Calculated properties

Tl3NbS4 (I-43m), electrons by r2SCAN with spin–orbit coupling → highest power factor over relaxation time (with a coefficient of at least 100 microvolt per K, 300 K) 3.8 ×10¹⁰ W/(m K² s)